Calculated properties

tetragonal SnMn2CrC(100) surface (space group P4/mmm) by r2SCAN meta-GGA → adsorption energy of CH3 calculated with the r²SCAN functional 0.71 eV